Simulation summary

Crystal; Case; Theory; Shortest bond from adsorbate O to surface Ru [Å]; C-H bond length within the adsorbate [Å]; C-O bond length within the adsorbate [Å]; O-H bond length within the adsorbate [Å]
CH3OH on Ru(0001) with 0.6 p-cymene nm⁻² preadsorbed; 1.59 nm² cell, cymene: p-cymene; rev-vdW-DF2; 2.28; 1.10; 1.45; 0.98